Computed values

formula	space group	functional	second-order elastic constant C44 [GPa]	polycrystalline Poisson's ratio ν (Hill average)	longitudinal acoustic velocity (polycrystalline average) [km s⁻¹]	aggregate shear-wave velocity VS [km s⁻¹]	Debye temperature from elastic wave velocities [K]
AlZnSbSe	R3m	PET-OMat-S (machine-learned potential)	24.89	0.272	4.307	2.411	266.0